Simulation summary

HSE06 run on zincite (ZnO), complex formed by copper incorporated on the zinc sublattice and sodium incorporated on the zinc sublattice (Cu_Zn–Na_Zn), charge 0, spin 1, about Cs symmetry, nucleus: Zn with 4 O at 1.95 to 2.04 Å, 3.23 Å from the atom with the most spin, mean of 2 alike (remark: the isotropic part lacks core polarization) finished: ⁶⁷Zn HFC tensor eigenvalue of least magnitude = -2.55 MHz, intermediate-magnitude principal value of the ⁶⁷Zn hyperfine tensor = -3.40 MHz, ⁶⁷Zn A-tensor principal value (largest by magnitude) = -4.47 MHz
HSE06 run on wurtzite AlN in P63mc, Y on Al's site next to Zn on Al's site, charge +1, spin 1, about C1 symmetry, nucleus: Zn with 4 N at 1.93 to 2.19 Å, part of the defect, 1.96 Å from the atom with the most spin (remark: the isotropic part lacks core polarization) finished: ⁶⁷Zn HFC tensor eigenvalue of least magnitude = -43.3 MHz, intermediate-magnitude principal value of the ⁶⁷Zn hyperfine tensor = -50.1 MHz, ⁶⁷Zn A-tensor principal value (largest by magnitude) = -51.6 MHz